DFT (PBEsol) gives monoclinic ScAlO3 (Cm) (-1.2% uniaxial strain along [001]) a hole mass (harmonic mean over directions) of 3.040 m_e, an energy relative to the unstrained cell of 0.781 meV/atom and a uniaxial stress, positive in tension of -1.685 GPa. DFT (r2SCAN) gives hexagonal MnSi (P6_3/mmc) (started as wurtzite) (remark: doubtful: it includes the strain energy of another functional's geometry) an energy relative to the P213 structure of 575.8 meV/atom. DFT (PBEsol) predicts that Ru3CoNi4 (P2/m) has a net magnetic moment of 0.34 μB per atom. GFN1-xTB (tight binding) gives NaAg4Br5 (C2/m) (remark: doubtful) a hole mass (harmonic mean over directions) of 1.065 m_e.